amorphous HfO2 with 6.7 OH per nm², reaction O-H* + MoCl5 → O-MoCl4* + HCl at a full inhibitor layer of acetylacetone (enol) (bound by Hacac + OH* → C5H7O2* + H2O; 3.3 per nm²), 1.19 nm² cell, gas at 10 Pa by transition-state theory on rev-vdW-DF2//r²SCAN+rVV10 (remark: not checked against measurements; from a constrained structure, not a true saddle; one patch of a glass that a learned potential made; with estimated vibrations) → log10 of the reaction probability per collision (400 °C) -8.2
TiN(111) with a full monolayer of O at the next-layer N lattice sites and 1/3 ML H bonded to O, tricarbonyl(trimethylenemethane)ruthenium adsorbed on a full inhibitor layer of 3-hexyne (bound by hexyne + H* → C6H11*; 3.1 per nm²), 1.62 nm² periodic slab model by optB88-vdW//r²SCAN+rVV10 (remark: not checked against measurements) → molecular adsorption energy (negative if bound) -0.54 eV
amorphous SiO₂ with 4.1×10¹⁴ OH/cm², reaction O-[C5H10F3Si]* + MoCl5 → O-MoCl4* + [C5H10F3Si]Cl at a full inhibitor layer of (dimethylamino)dimethyl(3,3,3-trifluoropropyl)silane (bound by SiMe2(C2H4CF3)(NMe2) + H* → SiC5H10F3* + C2H7N; 2.1 per nm²), 1.45 nm² surface unit cell, gas-phase pressure of 10 Pa by transition-state theory on optB88-vdW//r²SCAN+rVV10 (remark: not checked against measurements; one patch of a glass that a learned potential made; the slab has a lower form; with estimated vibrations) → log10 of the rate constant of the reaction from the adsorbed state in s⁻¹ (400 °C) -4.8
bare W(110) slab, HfCl4 adsorbed on a full inhibitor layer of (3-aminopropyl)triethoxysilane (bound by APTES → SiC7H18NO2* + C2H5O*; 1.3 per nm²), less one molecule per cell,, 1.48 nm² periodic slab model by transition-state theory on r²SCAN+rVV10 (remark: not checked against measurements; with estimated vibrations) → Arrhenius activation energy of molecular desorption (250 °C) 3.23 eV, log10 of the prefactor of molecular desorption in s⁻¹ (250 °C) 18.3, log10 of the rate constant of molecular desorption in s⁻¹ (150 °C) -20.1, log10 of the rate constant of molecular desorption in s⁻¹ (250 °C) -12.8, log10 of the rate constant of molecular desorption in s⁻¹ (350 °C) -7.8